SiO2, recoiling Si atom, α-quartz structure, bonded to 4 O, 180-atom cell at 0 K, kicked along [-0.41 0.18 0.24 -1], 51° from pointing at a bonded neighbour, on a line that passes 1.2 Å from the O atom 1.1 Å ahead by r²SCAN molecular dynamics (remark: this method missed its lab check in oxides) -> Ed (any lasting lattice damage) 31.1 eV